Q: What does HSE06 give for Fe4Pd5 [I4/mmm] (remark: doubtful: it relaxed to a cell whose proportions differ from the given one's by over 8%)?
A: The magnetic moment is 1.71 μB/atom.